Calculated properties

With r2SCAN, we obtain for a neutral carbon-site vacancy (VC) in Nb₃ScC₃ [#214] (C-rich growth conditions) an energy of formation of 2.23 eV.
With r²SCAN+rVV10, we obtain for a neutral Ag vacancy in Ca4AgAsSe2 [I4/mmm] (Ag-rich) an energy of formation of -0.21 eV.
With r²SCAN+rVV10, we obtain for a neutral tellurium-site vacancy (VTe) in GaSr₃NaSb₂Te₂ [#14] (Te-rich growth conditions) an energy of formation of 4.60 eV.
Calculations on a neutral Bi vacancy in BiAlS2 [P2/c] (Bi-rich) with r2SCAN yield an energy of formation of 0.75 eV.
With r2SCAN, we obtain for a neutral iron-site vacancy (VFe) in RhFeSi₂ [#4] (Fe-rich growth conditions) an energy of formation of 0.76 eV.
Calculations on a neutral arsenic-site vacancy (VAs) in As₁₈H₁₆S₂₂ [#2] (As-rich growth conditions) with r²SCAN+rVV10 yield an energy of formation of 0.84 eV.
Calculations on a neutral aluminum-site vacancy (VAl) in Al₄BeMgCuLi₃Se₂S₈ [#1] (Al-rich growth conditions) with r2SCAN yield an energy of formation of 4.12 eV.
Calculations on a neutral nitrogen-site vacancy (VN) in Sc₂Be₁₂Mg₃N₁₂ [#162] (N-rich growth conditions) with r2SCAN yield an energy of formation of 5.00 eV.